First-principles data

We ran HSE03 on the MgHg2S2Se(100) surface [I-4m2] (6.3 Å slab) and found that its calculated smallest direct gap is 1.712 eV. When the (100) surface of theta-Al2O3 [C2/m] (11.5 Å film) is calculated with HSE, the calculated band gap is 6.17 eV. As measured, bulk Al2O3 (θ, C2/m) has a band gap of 7.4 eV. When PbZrSe2S [Cm] is calculated with GGA-PBE (remark: doubtful: it includes the strain energy of another functional's geometry), the energy of mixing from PbZrS3 and PbZrSe3 in the R3m structure is -12.92 meV/atom. When WMo2ZrTe8 [Pm] is calculated with r2SCAN+SOC (remark: doubtful: it includes the strain energy of another functional's geometry), the formation energy is -0.32 eV/atom. We ran PBE+D3(BJ) on a sheet of WMo2S2Se4 [Cm] (1 layer) and found that its formation energy is -0.65 eV/atom. When a neutral vacant Ge site (VGe) (site 2 of 2) in ZrHfGe2O8 [I-4] (cell size N_atoms = 24) is calculated with GGA-PBE, the mean outward shift of the defect site's first shell of neighbours is 0.190 Å and the largest shift of a host atom is 0.203 Å. We ran rigid-ion Morse (force field) on cubic perovskite strontium tin oxide and found that its shear modulus (Hill average) is 92.96 GPa, its Young's modulus (Hill average) is 232.5 GPa, its elastic constant C11 is 288.4 GPa, its elastic constant C12 is 88.64 GPa, its elastic constant C44 is 88.63 GPa and its Poisson's ratio (Hill average) is 0.250. We ran HSEsol on Zn2ScGa3O8 [R-3m] (remark: doubtful: it includes the strain energy of another functional's geometry) and found that its energy of mixing from ZnGa2O4 and ZnSc2O4 in the Fd-3m structure is 24.43 meV/atom. When a Cl-on-Se substitution (ClSe) in SnSSe [P3m1] (doped at 1 in 9, biaxially strained by -1.2% in the (0001) plane) is calculated with PBE+D3(BJ), the lattice constant a is 3.710 Å, the lattice constant c is 6.014 Å, the mean distance from the doped site to its 3 nearest neighbours is 2.775 Å and the change in volume per atom is 0.975 %. We ran GGA-PBE on a neutral vacant Si site (VSi) (site 1 of 2) in La3Cs3Si2I4 [Cc] (cell size N_atoms = 24) and found that its mean outward shift of the defect site's first shell of neighbours is 0.201 Å and its largest shift of a host atom is 0.553 Å. When a Ge-on-Si substitution (GeSi) in FeB-type titanium monosilicide (with 25% germanium) is calculated with GGA-PBEsol, the density of states within about 0.4 eV of the Fermi level is 0.406 states/eV per atom. We ran GGA-PBE on neutral H at an interstitial site (H_i) in Cu5In3O4 [P2] (vs. pure elements, 24 atoms/cell) and found that its formation energy is -0.10 eV. We ran GGA-PBE on the In2AsSb(11-20) surface [P3m1] (6.8 Å slab) and found that its surface energy is 0.35 J/m2. We ran r²SCAN on the WGeSi(100) surface [I4mm] (4.9 Å slab) and found that its work function is 4.89 eV. When Sn2GeZnO4 [Pm] is calculated with rVV10, the mean electron effective mass is 0.68 m_e. We ran DFT-LDA on the (001) surface of PbBi [Fm-3m] (9.6 Å film) (remark: doubtful) and found that its density of states within about 0.2 eV of the Fermi level is 0.743 states/eV per atom. We ran r2SCAN+rVV10 on a sheet of Ti2N2ClBr [Pmm2] (3 layers) and found that its calculated band gap is 0.15 eV. When the 2H-germanium(0001) surface (H-terminated 16.5 Å slab) is calculated with r²SCAN, the calculated band gap is 0.30 eV. When CdZnSeTe [R3m] is calculated with GGA-PBE, the calculated band gap is 0.64 eV. When a 2D slab of PbMgO2 [P4mm] (2 monolayers) is calculated with DFT-LDA (remark: doubtful), the electron affinity is 2.97 eV. When Si5Ge3 [Cm] is calculated with Tersoff (force field), the energy of mixing from Si and Ge in the C2/m structure is -3.03 meV/atom. We ran r²SCAN on neutral H at an interstitial site (H_i) in NiBe3 [I4/mmm] (cell size N_atoms = 36) and found that its density of states within about 0.4 eV of the Fermi level is 0.223 states/eV per atom. When the NiPtGeSi(010) surface [Pmc2_1] (11.8 Å slab) is calculated with PW91 (remark: doubtful: it includes the strain energy of another functional's geometry), the surface energy is 1.60 J/m2. We ran DFT-LDA on a sheet of SnSi3H and found that its calculated smallest direct gap is 0.945 eV. When the YSc2N3(10-10) surface [P-3m1] (11.3 Å slab) is calculated with GGA-PBEsol, the surface energy is 3.12 J/m2. We ran GGA-PBE on a Sb-on-Ta substitution (Sb_Ta) (site 2 of 3) in VTaN2 [P-6] (with 11.1% antimony) and found that its density of states within about 0.4 eV of the Fermi level is 0.258 states/eV per atom. When T2-V5B2Si is calculated with GGA-PBEsol, the density of states within about 0.4 eV of the Fermi level is 0.472 states/eV per atom. We ran GGA-PBE on ZrHf3O8 [Immm] and found that its transverse speed of sound in a polycrystal is 3.516 km/s and its elastic Debye temperature is 499.5 K. When a W-on-Nb substitution (WNb) in SnNbS3Se [P3m1] (1 out of 4) is calculated with LAK, the density of states within about 0.4 eV of the Fermi level is 0.222 states/eV per atom. When AlSr3N3 [P6_3/m] is calculated with PET-OMat-S (machine-learned potential), the formation energy is -0.85 eV/atom. We ran GGA-PBEsol on V3BiSb [R-3m] and found that its volume is 17.7 Å³/atom. We ran GGA-PBEsol on a neutral Zr-on-Hf antisite (4-fold site) in Hf2ZrTiO8 [I-4] (24-atom cell, from the pure elements) (remark: doubtful) and found that its formation energy is 0.30 eV.